{"compound": "Ge3SiS8", "space_group": "I-4, No. 82", "method": "optB86b-vdW", "net magnetization [μB per atom]": 0.00}